HSE06 run on theta-Al2O3, V_O–V_Al complex, charge 0, spin 1/2, on the Al site with 4 O at a mean 1.77 Å and the O site with 3 Al at a mean 1.83 Å, about Cs symmetry, nucleus: Al with 4 O at 1.75 to 1.81 Å, 3.13 Å from the atom with the most spin, mean of 2 alike (remark: the isotropic part lacks core polarization) finished: isotropic component of the aluminum-27 hyperfine interaction = -1.05 MHz, ²⁷Al dipolar hyperfine coupling b (A∥ = a_iso + 2b) = 0.58 MHz
DD-PBE0 on HSE06 geometries run on wurtzite AlN (space group P63mc), N on Al's site, charge -1, spin 1/2, about Cs symmetry, nucleus: Al with 4 N at 1.86 to 1.90 Å, 5.4 Å from the atom with the most spin, mean of 2 alike (remark: the isotropic part lacks core polarization) finished: isotropic component of the aluminum-27 hyperfine interaction = 1.97 MHz, ²⁷Al dipolar hyperfine coupling b (A∥ = a_iso + 2b) = 0.21 MHz
PBEsol on HSE06 geometries run on InGaZnO4 (indium gallium zinc oxide) (space group No. 10), F_i–Al_Ga complex, Ga and Zn ordered in rows, charge 0, spin 1/2, about C1 symmetry, nucleus: Al with 1 F at 1.78 Å and 5 O at 1.83 to 2.07 Å, part of the defect, 2.07 Å from the atom with the most spin (remark: the isotropic part lacks core polarization) finished: isotropic component of the aluminum-27 hyperfine interaction = -8.98 MHz, ²⁷Al dipolar hyperfine coupling b (A∥ = a_iso + 2b) = 0.92 MHz
r2SCAN on HSE06 geometries run on zircon-type HfSiO4, Al_Si center, charge +1, spin 1, about C2 symmetry, nucleus: Al with 4 O at 1.68 to 1.79 Å, part of the defect, 1.79 Å from the atom with the most spin (remark: a lower, rearranged state exists; the isotropic part lacks core polarization) finished: isotropic component of the aluminum-27 hyperfine interaction = -21.6 MHz, ²⁷Al dipolar hyperfine coupling b (A∥ = a_iso + 2b) = 0.66 MHz